Boltzmann equation in PBEsol predicts that dipotassium magnesium dicarbonate (space group R-3m, no. 166) (temperature: 300) has an isotropic average of κ_ph at room temperature from the Peierls-Boltzmann equation at the PBEsol level of 1.79 W m-1 K-1.